First-principles data

We ran DFT-LDA on a film with its surfaces parallel to the (0001) planes of Ni2Sn3 (thickness: approx. 11 Å) and found that its work function is 4.33 eV.
When Te_Se in ordered PbS0.75Se0.25 [Pmmm] (1/4 substitution) is calculated with optB88-vdW (remark: doubtful: it includes the strain energy of another functional's geometry), the substitution energy is 0.71 eV.